pyrite iridium oxide, biaxial ε∥ = +1%, (111) plane | PET-OMat-S (machine-learned potential) | elastic strain energy: 3.176 meV/atom | average in-plane stress (σxx + σyy)/2 (tensile > 0): 5.048 GPa
copper indium aluminum oxide CuIn2Al3O8 (space group Cm, No. 8), biaxial ε∥ = -1%, (001) plane | MACE-MPA-0 (machine-learned potential) | average volume per atom: 11.3 Å3/atom
SiO2 (silica) (space group C2/c, No. 15), uniaxial [010] strain of -4.5% | DFT-PBEsol | elastic strain energy: 4.309 meV/atom | uniaxial tensile stress (negative in compression): -1.651 GPa
Al3BSb4 (space group R3m, No. 160) | SevenNet-l3i5 (machine-learned potential) | average volume per atom: 27.3 Å3/atom
KCaLuH6 (space group P-6m2) | DFT-r2SCAN | formation energy from the elements: -0.45 eV per atom
cesium barium lead chloride Cs2BaPbCl6 (space group P4/mmm, No. 123), P = 2 GPa | DFT-PBE | average volume per atom: 37.6 Å3/atom
TiBr3 (titanium tribromide), atomically thin sheet, -0.75% uniaxial strain along the shortest lattice vector | DFT-PBE | electronic DOS in a window of about ±0.2 eV centered on the Fermi energy: 0.441 states/eV per atom | near-EF spin polarization: 99.92 % | maximum atom-resolved spin moment: 0.739 Bohr magnetons | elastic strain energy: 0.138 meV/atom | 2D uniaxial stress σ (positive in tension): -0.188 N/m
niobium vanadium tungsten silicide NbV2WSi8 (space group Pmmm, No. 47) | PET-OMat-S (machine-learned potential) | frequency of the lowest Γ-point optical mode (negative values denote imaginary frequencies): 166.5 cm⁻¹
Zn7S2Se5 (space group R3m), +1.5% uniaxial strain along [0001] | SevenNet-l3i5 (machine-learned potential) | elastic strain energy: 1.374 meV/atom | uniaxial tensile stress (negative in compression): 1.310 GPa
CsSnBrCl2 (space group P4/mmm) | DFT-PBE | formation energy from the elements: -1.44 eV per atom
Fe2IrNi2 intermetallic (space group R-3m, No. 166) | DFT-PBEsol (remark: not the ground state) | formation energy from the elements: 0.05 eV per atom
ordered In0.5Ga0.5S (space group I222, No. 23) | DFT-PBE | formation energy from the elements: -0.45 eV per atom
ScBN2 (space group R3m), at 1.5 GPa | GLLB-SC | theoretical band gap: 4.39 eV
Mg2GeTiO6 (space group Cc) | DFT-r2SCAN (remark: doubtful) | electron effective mass: 4.94 m₀
AlAs2I2Nb (space group P2/m, No. 10) | PBE+D3(BJ) | formation energy from the elements: -0.22 eV per atom
2H-silicon carbide, initially wurtzite | GFN1-xTB (tight binding) | energy relative to the P3m1 phase: 24.12 meV/atom
platinum zirconium selenide PtZrSe4, atomically thin sheet | DFT-PBEsol | formation energy from the elements: -0.75 eV per atom
hafnium zirconium titanium nitride HfZr2TiN4 (space group Pmm2, No. 25), uniaxial [100] strain of +0.75% | DFT-PBE | lattice parameter along the a axis: 3.210 Å | unit cell dimension b: 4.509 Å | unit-cell parameter c: 6.357 Å | crystallographic density Dx: 8.390 g/cm^3 | average nearest-neighbor distance ⟨dNN⟩: 2.226 Å | smallest first-neighbour distance of titanium: 2.194 Å
rock-salt NbC (space group Fm-3m) | vdW-DF-cx | elastic tensor component C44: 164.4 GPa | Poisson's ratio (Voigt–Reuss–Hill average): 0.233 | vL (polycrystal): 8.726 km s⁻¹ | polycrystalline transverse sound velocity: 5.149 km s⁻¹ | Debye temperature (elastic): 757.8 K [expt.: C44 = 150 GPa (rock salt, single crystal), Poisson's ratio = 0.227, Debye temperature = 740 K (NaCl type, from elastic constants)]
hafnium titanium tungsten silicide HfTiWSi6 (space group P2, No. 3) | DFT-PBEsol | formation energy from the elements: -0.56 eV per atom
Ni3Cu3Sn2 intermetallic (space group Pmm2, No. 25) | MACE-MPA-0 (machine-learned potential) | formation energy from the elements: -0.09 eV per atom
CeO2 (ceria) (space group I41/amd, No. 141) | DFT-PBE | frequency of the lowest Γ-point optical mode (negative values denote imaginary frequencies): 111.3 cm⁻¹ | direction-averaged optical dielectric constant: 5.769 [expt.: CeO2 (fluorite, Fm-3m): electronic permittivity = 5.31]
NaLiAs2F12 (space group R-3m) | SevenNet-0 (machine-learned potential) | average volume per atom: 15.3 Å3/atom
MoSe2 (molybdenum diselenide), atomically thin sheet, uniaxial strain εyy = +1%, y in-plane and ⊥ shortest lattice vector | DFT-HSE06 | theoretical band gap: 2.01 eV
Ge2SSeSn2Te2 (space group Pm, No. 6), biaxial ε∥ = +3%, (001) plane | HSEsol (remark: doubtful: the step to a band edge, which was taken from another method's bands, may not hold here) | theoretical band gap: 0.66 eV
ZrNb2 intermetallic (space group Fmmm, No. 69) | DFT-PBE | theoretical band gap: 0.00 eV
niobium iron sulfide Nb4FeS8 (space group F-43m, No. 216) | PET-OMat-S (machine-learned potential) | formation energy from the elements: -0.90 eV per atom
HfSe2 (hafnium diselenide), atomically thin sheet | GLLB-SC | theoretical band gap: 1.20 eV
ZrMo2O8 (zirconium molybdate) (space group P-3m1, No. 164), biaxial ε∥ = +1.5%, (0001) plane | PBE+D3(BJ) (remark: doubtful) | unit-cell parameter c: 5.513 Å
niobium tungsten silicide NbWSi4 (space group Amm2, No. 38), biaxial ε∥ = +2.4%, (010) plane | DFT-PBE | theoretical band gap: 0.00 eV
lead tin titanium oxide Pb2SnTiO6 (space group P4/mmm, No. 123) | DFT-HSE06 | theoretical direct gap Eg,dir: 3.060 eV
AuBiF4 (space group Cmmm) | revTPSS (remark: doubtful) | directional harmonic mean hole mass ⟨1/mh*⟩⁻¹: 2.579 m₀